Computed values

optB88-vdW//rev-vdW-DF2 run on reaction Ru(EtCp)(dmpd)* → Ru(CH3C(CH)CHC(CH2)CH3)(EtCp)* + H* on Ru(0001), dmpd: 2,4-dimethylpentadienyl (remark: the same calculation in rev-vdW-DF2 missed its lab check) finished: apparent activation energy relative to the gas-phase reactant = -0.94 eV
rev-vdW-DF2 run on dissociation step *HCOOH → *HCO + *OH on O/Mo(110) with 10.7 O atoms per nm² already on the surface, slab area 1.12 × 10⁻¹⁴ cm² per cell (remark: this method missed its lab check on clean surfaces' barriers; the layer has a lower arrangement that the search missed; the barrier may be far too high, as the path may not begin at the reactant's lowest pose; counts from the reactant's rearranged layer; the top may be too high, as its layer is in a higher form than the reactant's; any barrier to entering the layer is left out) finished: apparent activation energy relative to the gas-phase reactant = -0.30 eV